IF5 [No. 36], P = 4 GPa by evGW0@PBEsol -> computed direct band gap 8.251 eV
C8H26Ga2N4 [P-1] by MVS -> computed direct band gap 4.173 eV